revM06 predicts that tetragonal caesium lead bromide (I4/mcm, #140) ((110)-plane biaxial strain: -0.8%) has a theoretical band gap of 4.08 eV.

SevenNet-0 (machine-learned potential) gives InAl3Sb2As2 (Amm2) a min. optical phonon freq. at Γ (imag. as negative) of 48.58 1/cm.

r2SCAN predicts that Sc2HfO2 (Immm) has a formation energy of -2.33 eV per atom.

r2SCAN gives Sc3Cu2Zn (P4/mmm) an atomic volume of 17.5 A^3/atom.

r2SCAN predicts that trigonal LaAlSn2 (P-3m1, #164) (lattice parameters set to LaAlGe2 values) has a theoretical band gap of 0.00 eV.

HISS predicts that monoclinic K2ThCu2S4 (C2/m, #12) (external pressure of 4.5 GPa) has an atomic volume of 21.4 A^3/atom.

HSE06 gives monoclinic CsInS2 (C2/c, #15) (lattice parameters set to CsGaS2 values) a theoretical band gap of 3.69 eV.

PBEsol predicts that rhombohedral Na2LaO6I (R-3, #148) ((11-20)-plane biaxial strain: +2%) (remark: without LO-TO splitting) has a highest phonon wavenumber at q = 0 (without LO–TO splitting) of 718 1/cm.

PBEsol predicts that tetragonal RhNiCu (P4mm, #99) has an elastic tensor component C13 of 191.3 GPa, an elastic tensor component C33 of 250.0 GPa, an elastic tensor component C44 of 127.1 GPa, a max. atomic spin moment m_s of 0.622 μ_B, a Voigt-Reuss-Hill Poisson ratio ν_VRH of 0.334 and a polycrystalline longitudinal sound velocity of 5.599 km s⁻¹.

r2SCAN predicts that triclinic Cs2S2O5 (P1, #1) (remark: doubtful) has a harmonic average of the effective mass of holes over crystal directions of 8.030 m_e.

PBEsol gives Al2Se5 (I4/m) a m_e* of 0.56 m_e.

MACE-MPA-0 (machine-learned potential) predicts that monoclinic Ge5Se6 (C2/m, #12) has a modulus of rigidity (Hill average) of 22.43 GPa, an aggregate Young's modulus Y (VRH) of 53.11 GPa, a frequency of the highest optical mode at Γ in the computed cell of 200.0 1/cm, a Voigt-Reuss-Hill Poisson ratio ν_VRH of 0.184, a polycrystalline longitudinal sound velocity of 3.313 km s⁻¹ and a polycrystalline transverse sound velocity of 2.062 km s⁻¹.